Computed values

* MgPSe2S in C2/m: r²SCAN+rVV10 interlayer spacing in the crystal 6.71 angstrom, nearest atom-pair distance across the interlayer gap 3.82 angstrom
* InCrSe3 in Cmc21: r²SCAN+rVV10 interlayer spacing in the crystal 9.46 angstrom, nearest atom-pair distance across the interlayer gap 3.79 angstrom
* Sr4Pt in Cmce: r²SCAN+rVV10 interlayer spacing in the crystal 7.50 angstrom, nearest atom-pair distance across the interlayer gap 4.36 angstrom
* Ba3Cu in Cmcm: r²SCAN+rVV10 interlayer spacing in the crystal 7.27 angstrom, nearest atom-pair distance across the interlayer gap 4.47 angstrom
* UOBr2 in Cm: r²SCAN+rVV10 interlayer spacing in the crystal 7.27 angstrom, nearest atom-pair distance across the interlayer gap 3.81 angstrom
* GaSeBr in Pmn21: r²SCAN+rVV10 interlayer spacing in the crystal 7.79 angstrom, nearest atom-pair distance across the interlayer gap 3.81 angstrom
* PrTe2Se in Cmcm: r²SCAN+rVV10 interlayer spacing in the crystal 12.81 angstrom, nearest atom-pair distance across the interlayer gap 4.33 angstrom
* BaSr3Pd in Cmmm: r²SCAN+rVV10 interlayer spacing in the crystal 6.26 angstrom, nearest atom-pair distance across the interlayer gap 4.31 angstrom
* NbPdTe5 in Pnma: r²SCAN+rVV10 interlayer spacing in the crystal 6.58 angstrom, nearest atom-pair distance across the interlayer gap 3.78 angstrom
* KHIBr in Pm: r²SCAN+rVV10 interlayer spacing in the crystal 6.67 angstrom, nearest atom-pair distance across the interlayer gap 2.23 angstrom
* BaSr3Ir in Pmn21: r²SCAN+rVV10 interlayer spacing in the crystal 7.46 angstrom, nearest atom-pair distance across the interlayer gap 4.34 angstrom
* Ta3SIBr6 in P3m1: r²SCAN+rVV10 interlayer spacing in the crystal 6.37 angstrom, nearest atom-pair distance across the interlayer gap 3.59 angstrom